Simulation summary

Task: estimate the r²SCAN result for ZrO2:(Mg,Ta) in the polar Pca2₁ phase, on 3.12% and 6.25% of cation sites respectively (fully relaxed at zero stress, one Zr29Ta2MgO64 special quasirandom structure, uniform switching path that exchanges the polar and spacer layers) (remark: not checked against measurements).
Answer: ΔE between final and initial polarization states, E_final − E_initial, with dopants kept on their original sites -1.5 meV per formula unit and switched charge density along c divided by two (P_s) 51.1 μC/cm²

Task: estimate the r2SCAN-D4//ωB97X-D3(BJ) result for the gas-phase dissociative ionization e⁻ + NbF4(OiPr) → NbF4⁺ + OiPr + 2 e⁻ (remark: not checked against measurements).
Answer: thermodynamic threshold energy at 0 K 12.07 eV

Q: What does RPBE//r2SCAN+rVV10 give for the reaction Y* + 3 F* + H2(g) → Y vacancy + YHF2(g) + HF(g) at a top Y atom (originally bonded to 3 O and 3 F) on fluorinated bixbyite Y2O3(111), F areal density 3.1 × 10¹⁴ cm⁻² (A = 1.94 nm² per surface cell) (remark: r2SCAN+rVV10 missed its lab check on which materials etch)?
A: The overall reaction energy, normalised to the number of atoms removed is 8.38 eV.

Task: estimate the DD-r2SCAN result for a N–O defect pair (N_O–O_N) in sinoite (disilicon dinitride oxide) (most stable configuration of each charge state) (remark: not checked against measurements).
Answer: trace of the relaxation volume tensor for q = -2, E_F at the VBM 1.8 Å3, ΔV_rel (q = -2, E_F = E_C) -18.4 Å3, rate of change of the formation energy with equibiaxial tensile strain in (001), charge -2, Fermi level at the top of the valence band 50 meV/% and strain sensitivity of the charged-state formation energy at the VBM, q = -2, uniaxial tensile stress along [100], signed per unit tensile strain 44 meV/%

Task: estimate the optB88-vdW//rev-vdW-DF2 result for SiH2I adsorbed on Ni/Si-terminated NiSi(111) precovered with 1.9 dmap per nm² (1.54 nm² cell, dmap: 1-dimethylamino-2-propoxide) (remark: the same calculation in rev-vdW-DF2 missed its lab check on clean surfaces; the layer has a lower arrangement that the search missed; the clean surface's cell may differ in width).
Answer: change in adsorption energy relative to the clean surface (positive = weaker binding) -0.12 eV

Task: estimate the r2SCAN with semicore states result for an O atom (bonded to 1 In and 2 Ga at 1.85 to 2.33 Å) in a-InGaO (In:Ga = 1:5) (undefected host, quenched structure no. 7) (remark: such values missed their lab check; a learned potential made the glass).
Answer: oxygen-17 quadrupolar coupling C_Q 5.65 MHz

Q: What does optB88-vdW//rev-vdW-DF2 give for F elimination from adsorbed CH3F to adsorbed CH3 on Si-terminated ZrSi2(021) (lattice axes c < a < b) (remark: the same calculation in rev-vdW-DF2 missed its lab check; a structure isn't fully relaxed)?
A: The activation energy from the adsorbed reactant is 0.77 eV and the apparent activation energy relative to the gas-phase reactant is 0.42 eV.

Task: estimate the HISS result for C on Al's site in wurtzite AlN (space group P63mc) (net spin 1 μB at charge +2 and 0 μB at charge +1) (remark: one vibration describes it poorly; such values missed their lab check).
Answer: accepting-mode phonon energy ħΩ for charge state +2, along the +2/+1 configuration coordinate 53 meV, mean number of phonons emitted (Huang–Rhys factor) on relaxing in charge state +1 from the charge +2 geometry 17, accepting-mode phonon energy ħΩ for charge state +1, along the +2/+1 configuration coordinate 81 meV and free-to-bound emission linewidth at 0 K (electron capture in charge state +2) 0.40 eV